Simulation summary

formula; system; functional; remark; intrinsic coercive field from the path's steepest slope (forward) [MV/cm]; intrinsic coercive field from the path's steepest slope (backward) [MV/cm]
Pca2₁ Hf0.5Zr0.5O2 with 18.8% Cr on cation sites, compensated by vacancies on 4.69% of O sites; fully relaxed, one Hf13Zr13Cr6O61 SQS, uniform shift-across (SA) switching path through Pbcm, O passing through the cation planes; PBEsol; "the same calculation in r2SCAN+rVV10 missed its lab check; an electronic state is unsure; real films switch at far lower fields"; 16.6; 27.0